{"formula": "Ti₄CoAu", "sg": "P4/mmm, #123", "xc": "r2SCAN", "calculated electronic band gap E_g with SOC included [eV]": 0.00}
{"formula": "ScPd₂Sb", "sg": "Fm3̄m, #225", "xc": "HSE06", "calculated electronic band gap E_g with SOC included [eV]": 0.00}
{"formula": "Ca₃InSb₂N", "sg": "Immm, #71", "xc": "HSE06", "calculated electronic band gap E_g with SOC included [eV]": 0.00}
{"formula": "BaAgSb₂", "sg": "P4/nmm, #129", "xc": "r²SCAN+rVV10", "calculated electronic band gap E_g with SOC included [eV]": 0.00}